Simulation summary

| crystal | space group | method | electronic permittivity by r2SCAN |
|---|---|---|---|
| NaDyTi2O6 | Pmc21 | r2SCAN | 5.28 |
| double perovskite Ba₂CdTeO₆ | - | r2SCAN | 4.11 |
| AgPb₂InS₄ (silver lead indium sulfide) | C2/m, No. 12 | r2SCAN | 11.22 |
| CsSeCN | P4/nmm, No. 129 | r2SCAN | 2.88 |
| Ra₂TiO₄ (radium titanium oxide) | Cmcm, No. 63 | r2SCAN | 4.56 |
| LiTlSe (lithium thallium selenide) | P4/nmm, No. 129 | r2SCAN | 7.93 |
| SrLaAgBr6 | P-6 | r2SCAN | 4.11 |
| beta-BaCu₂S₂ | - | r2SCAN | 8.45 |